First-principles data

* ordered Ge0.2Si0.8C in R3m, no. 160: DFT (PBE) effective mass of electrons 0.38 mₑ
* ScBiAl2O6 in R3, no. 146: MACE-MPA-0 (machine-learned potential) K0 159 GPa
* zinc-blende ZnSe, -1% axial strain in the [111] direction: RPBE calculated lowest direct bandgap 1.150 eV [experiment: ZnSe (F-43m): band gap 2.7 eV (p-type)]
* platinum diselenide, 2D sheet: DFT (PBE) ionisation energy 5.7 eV
* NbTaV2Si4 in Pmmm: RPBE (remark: doubtful: it includes the strain energy of another functional's geometry) formation enthalpy -0.2 eV/atom
* ordered Zr0.5Ti0.5O2 in Cmmm, no. 65: DFT (r2SCAN) directional harmonic mean hole mass ⟨1/mh*⟩⁻¹ 1.933 mₑ
* SnSe2O6 in Pa-3, no. 205, +0.75% axial strain in the [001] direction: DFT (PBEsol) elastic strain energy 0.051 meV/atom, axial stress under uniaxial loading (tensile positive) 0.186 GPa
* NiZnInBi in P3m1, +1.5% biaxial strain in the (0001) plane: DFT (PBEsol) a-axis length 4.340 Å, c-axis length 4.966 Å, density ρ 9.180 g/cm^3, mean NN distance 2.567 Å, min. Bi–1NN distance 2.723 Å, longest Bi–X distance (X = first-shell neighbor) 3.258 Å